Computed values

According to DFT (PBEsol), CdHg3SeSTe2 [Cm] (remark: doubtful: it includes the strain energy of another functional's geometry) has a formation energy of -0.23 eV/atom.
According to DFT (PBEsol), Zr3WRu2Si3 [Amm2] has a formation energy of -0.88 eV/atom.